compound  symmetry  case  theory  result
ferroelectric LiNbO3  R3c  +3% biaxial strain in the (11-20) plane  DFT (PBEsol)  total energy per atom referenced to zero strain 12.71 meV per atom; average of the two in-plane principal stresses (tension taken as positive) 6.519 GPa
wurtzite ZnSe  P6_3mc, no. 186  biaxially strained by +2.4% in the (10-10) plane  DFT-LDA  total energy per atom referenced to zero strain 8.930 meV per atom; average of the two in-plane principal stresses (tension taken as positive) 2.941 GPa
CdGa2S4  Fd-3m, no. 227  +2.4% [001] uniaxial strain  MACE-MPA-0+D3(BJ) (machine-learned potential)  total energy per atom referenced to zero strain 1.048 meV per atom; uniaxial normal stress (compression negative) 0.704 GPa
PbTiO3  P4mm, no. 99  biaxially strained by +1.2% in the (100) plane  DFT-LDA  total energy per atom referenced to zero strain 1.888 meV per atom; average of the two in-plane principal stresses (tension taken as positive) 2.338 GPa
layered LiTiO2  -  +1.6% [1-100] uniaxial strain  PET-MAD-S 1.6 (machine-learned potential)  total energy per atom referenced to zero strain 1.424 meV per atom; uniaxial normal stress (compression negative) 3.082 GPa
ZrTa3C4  C2/m  -0.5% biaxial strain in the (001) plane  PET-OMat-S (machine-learned potential)  total energy per atom referenced to zero strain 1.104 meV per atom; average of the two in-plane principal stresses (tension taken as positive) -3.095 GPa
GeSi3  P2/m  +1% uniaxial strain along [100], other dimensions held  DFT (PBE)  total energy per atom referenced to zero strain 1.241 meV per atom; uniaxial normal stress (compression negative) 1.868 GPa
ordered Cd0.5Zn0.5SnO3  R3, no. 146  biaxially strained by +1% in the (0001) plane  SevenNet-0 (machine-learned potential)  total energy per atom referenced to zero strain 2.187 meV per atom; average of the two in-plane principal stresses (tension taken as positive) 2.739 GPa
Zr4C3N  R-3m  -1.6% biaxial strain in the (10-10) plane  MACE-MPA-0 (machine-learned potential)  total energy per atom referenced to zero strain 12.52 meV per atom; average of the two in-plane principal stresses (tension taken as positive) -9.845 GPa
MgSn2O5  Cmcm  -1% uniaxial strain along [010]  MACE-MPA-0+D3(BJ) (machine-learned potential)  total energy per atom referenced to zero strain 0.775 meV per atom; uniaxial normal stress (compression negative) -1.886 GPa
LiAlO2  P4_12_12, no. 92  +1.6% biaxial (001) strain at constant perpendicular cell length  PET-MAD-S 1.6+D3(BJ) (machine-learned potential)  total energy per atom referenced to zero strain 3.511 meV per atom; average of the two in-plane principal stresses (tension taken as positive) 3.347 GPa
TiSi2O6  C2, no. 5  +1% [010] uniaxial strain  rigid-ion Morse (force field)  total energy per atom referenced to zero strain 0.243 meV per atom; uniaxial normal stress (compression negative) 0.555 GPa
ZnSiO3  Ibam, no. 72  biaxially strained by -2.25% in the (001) plane  DFT (PBE)  total energy per atom referenced to zero strain 6.609 meV per atom; average of the two in-plane principal stresses (tension taken as positive) -3.033 GPa
SiGe  R-3m  +2% uniaxial strain along [11-20]  PET-OMat-S (machine-learned potential)  total energy per atom referenced to zero strain 3.467 meV per atom; uniaxial normal stress (compression negative) 2.521 GPa
ordered Mg0.2Zn0.8O  R-3m, no. 166  +1.12% shear, axes [0001] and [11-20]  SevenNet-l3i5 (machine-learned potential)  total energy per atom referenced to zero strain 0.214 meV per atom; shear stress τ 0.605 GPa
θ-Al2O3  C2/m, no. 12  biaxially strained by -0.8% in the (001) plane  CHGNet 0.3.0 (machine-learned potential)  total energy per atom referenced to zero strain 1.077 meV per atom; average of the two in-plane principal stresses (tension taken as positive) -2.207 GPa